Computed values

When SnZrGe4Si2O16 (Cm, No. 8) is calculated with PBE (remark: doubtful: it includes the strain energy of another functional's geometry), the energy of mixing from SnGe2SiO8 and ZrGe2SiO8 in the Pm structure is 3.991 meV/atom.